Computed values

| Crystal | Symmetry | Functional | Optimally tuned αSR [%] | WF spread Ω for the orbital used to tune the hybrid [Å²] |
|---|---|---|---|---|
| Cs5Ga3Se7 | C2/m | an optimally tuned hybrid (PBE-based) | 36.5 | 2.89 |
| 4H-tin diselenide | - | an optimally tuned hybrid (PBE-based) | 21.2 | 5.76 |